First-principles data

Q: What does r²SCAN give for monoclinic O5TeW (space group P2_1, No. 4)?
A: The max. clamped-film piezoelectric constant e31,f is 4.85 C/m2 and the maximum piezoelectric energy-harvesting FOM (e31,f)²/(ε_0ε_r) is 71.6 GPa.

Q: What does PBEsol give for monoclinic BeFHO (space group Cc, No. 9)?
A: The max. clamped-film piezoelectric constant e31,f is 0.55 C/m2 and the maximum piezoelectric energy-harvesting FOM (e31,f)²/(ε_0ε_r) is 6.3 GPa.